Calculated properties

Within LDA, the (010) surface of LaCrOSe2 (C2/m) (7.7 Å film) is found to have a WF of 3.72 eV.

Within HSE06, the (100) surface of Ba3Pd2Ga2 (Immm) (8.7 Å film) is found to have a WF of 2.58 eV.

a (001)-oriented Au$_4$Y surface (C2/m) (9.4 Å film) was studied in HISS, where its WF equals 4.74 eV.

a (100)-oriented Ga$_2$Pt$_2$Ba surface (P4/nmm) (4.4 Å film) was studied in HSE06 (remark: doubtful), where its WF equals 3.11 eV.

a (110)-oriented AuYMg$_2$ surface (Cmcm) (12.1 Å film) was studied in LDA, where its WF equals 3.91 eV.

Within HSE06, a (010)-oriented Cu$_2$Pd$_2$Ba$_3$ surface (C2/m) (4.4 Å film) is found to have a WF of 2.10 eV.

An ultrathin sheet of VZrTe$_4$ was studied in r²SCAN, where its WF equals 5.23 eV.

a (001)-oriented tungsten digermanide surface (Pnma) (4.3 Å film) was studied in PBEsol, where its WF equals 4.84 eV.

a (100)-oriented IrBa$_2$O$_4$ surface (I4/mmm) (10.0 Å film) was studied in HSE03, where its WF equals 3.48 eV.

a (101)-oriented Sn$_4$AuNi surface (P4/mmm) (3.7 Å film) was studied in BEEF-vdW, where its WF equals 4.40 eV.

Within HSE06, a (0001)-oriented Ni$_7$Fe$_2$ surface (P-31m) (12.0 Å film) is found to have a WF of 4.04 eV.

a (001)-oriented Al$_4$GaCu$_7$ surface (P-1) (12.6 Å film) was studied in PBEsol, where its WF equals 4.64 eV.

Within r²SCAN, a (11-20)-oriented AlGaPdLa surface (R3m) (6.4 Å film) is found to have a WF of 3.84 eV.

Within r2SCAN+SOC, the (100) surface of ZrAu3 (Pmmn) (12.0 Å film) is found to have a WF of 4.69 eV.

Within PBEsol, a (110)-oriented Zn$_2$IrY$_8$ surface (C2/m) (9.6 Å film) is found to have a WF of 3.13 eV.

The (101) surface of CaCu4Zn4 (I4/m) (7.6 Å film) was studied in vdW-DF-cx, where its WF equals 3.68 eV.